DFT results

zinc-blende InP [F-43m], +2% biaxial strain in the (001) plane, other dimensions held
functional: GW (G₀W₀@LDA)
calculated energy gap: 0.98 eV
experiment: unstrained InP (sphalerite, F-43m): band gap = 1.35 eV (at Γ)

MnAgCsO3 [Cmcm]
functional: PBE+U
magnetization M: 0.50 Bohr magnetons per atom

Pt3PdGeSi3 [Pm]
functional: r²SCAN
volume per atom: 15.4 Å3/atom

NiCoRuSi6 [Imm2]
functional: revPBE
remark: doubtful: it includes the strain energy of another functional's geometry
formation energy from the elements: -0.32 eV per atom